First-principles data

At the GGA-PBE level, berlinite (AlPO4) [P3121] shows a CBM effective mass of 0.51 m₀.